NaCl-type lanthanum phosphide was studied in DFT (PBE) (remark: without LO-TO splitting), where its highest phonon wavenumber at q = 0 (without LO–TO splitting) equals 157 1/cm.

Within PET-MAD-S 1.6 (machine-learned potential), orthorhombic W₂MoC₂Si (space group Amm2, #38) (remark: without LO-TO splitting) is found to have a highest phonon wavenumber at q = 0 (without LO–TO splitting) of 606 1/cm.

Within DFT (PBEsol), cubic ZrOSe (space group F-43m, #216) (remark: without LO-TO splitting) is found to have a highest phonon wavenumber at q = 0 (without LO–TO splitting) of 263 1/cm.

Within MACE-MPA-0 (machine-learned potential), tetragonal RuAl₂ (space group I4/mmm, #139) (-0.5% (001) biaxial strain) (remark: without LO-TO splitting) is found to have a highest phonon wavenumber at q = 0 (without LO–TO splitting) of 422 1/cm.

rhombohedral La₂Au₄AgAl (space group R-3m, #166) was studied in MACE-MPA-0 (machine-learned potential) (remark: without LO-TO splitting), where its highest phonon wavenumber at q = 0 (without LO–TO splitting) equals 227 1/cm.

hexagonal magnesium telluride (space group P6₃mc, #186) was studied in PET-MAD-S 1.6 (machine-learned potential) (remark: without LO-TO splitting), where its highest phonon wavenumber at q = 0 (without LO–TO splitting) equals 292 1/cm.

cubic cadmium sulfide (space group F-43m, #216) (fixed CdSe cell) was studied in PBE+D3(BJ) (remark: without LO-TO splitting), where its highest phonon wavenumber at q = 0 (without LO–TO splitting) equals 180 1/cm. Experimentally, unstrained CdS (wurtzite, P63mc) has a zone-centre TO phonon of 243 cm⁻¹ (E1, Raman spectroscopy).

Within DFT (PBEsol), tetragonal Ba₂GaTaO₆ (space group P4/mmm, #123) (+2.4% (100) biaxial strain) (remark: without LO-TO splitting) is found to have a highest phonon wavenumber at q = 0 (without LO–TO splitting) of 664 1/cm.